Calculated properties

crystal & system & functional & remark & oxygen-17 quadrupolar coupling C_Q [MHz] \\
\hline
amorphous InGaZnO4 & O atom (bonded to 2 In and 1 Ga; 2.85 Å from the defect) at an O vacancy holding one H (charge +1; as H on metal; the missing O was bonded to 1 In and 3 Ga; nearest metals Ga at 2.0 Å, Ga at 2.3 Å, Ga at 2.4 Å, In at 2.5 Å and Ga at 3.7 Å) & HSE06 on r2SCAN geometries & such values missed their lab check; a learned potential made the glass & 5.81 \\